1. orthorhombic niobium nickel germanide (NbNiGe) [Pnma], +2% isotropic strain within the (001) plane: TM near-Fermi-level density of states (DOS, window half-width ≈ 0.4 eV) 0.619 states/eV per atom
2. tetragonal Li$_{3}$MgRe$_{2}$Pd$_{18}$ intermetallic [I4mm]: SevenNet-0 (machine-learned potential) (remark: without LO-TO splitting) highest-frequency Γ mode without LO–TO splitting 314 cm^-1
3. Ge3Si2C [P3m1], at 2 GPa: r2SCAN meta-GGA volume change -2.030 %
4. trigonal sodium titanium nitride (Na$_{2}$TiN$_{2}$) [P-3m1]: SevenNet-0 (machine-learned potential) (remark: doubtful: it relaxed to a cell whose proportions differ from the given one's by over 8%) formation energy per atom -0.7 eV atom⁻¹
5. rhombohedral ordered Sn$_{0.4}$Si$_{0.2}$Ge$_{0.4}$ [R3m]: PET-OMat-S (machine-learned potential) volume 28 Å3/atom
6. orthorhombic Sn$_{2}$H$_{6}$Cl$_{5}$SeTa [Cmc2$_{1}$]: PET-MAD-S 1.6+D3(BJ) (machine-learned potential) formation energy per atom -0.6 eV atom⁻¹
7. orthorhombic Ni$_{2}$Pd$_{2}$Cu intermetallic [Cmcm]: DFT (PBEsol) near-Fermi-level density of states (DOS, window half-width ≈ 0.2 eV) 1.361 states/eV per atom, degree of spin polarisation around E$_{F}$ -68.96 %, maximum local spin moment 0.752 μ_B
8. rhombohedral ordered CoPSe$_{0.75}$S$_{0.25}$ [R3], +1% isotropic strain within the (11-20) plane: DFT (PBEsol) ΔE vs. the undeformed cell 2.896 meV/atom, average in-plane normal stress (+ tensile, − compressive) 3.508 GPa
9. orthorhombic ordered MgS$_{0.2}$Se$_{0.8}$ [Immm]: GW (G0W0 from HSE06) calculated band gap 3.4 eV
10. In4P2BiSb [Pmm2]: PBEsol+D3(BJ) volume 30 Å3/atom
11. C6H22Br4N2Sn [P-1], at 3 GPa: HSE06+D3(BJ) calculated band gap 5.3 eV
12. MgScTa [I4mm]: DFT (PBEsol) formation energy per atom 0.1 eV atom⁻¹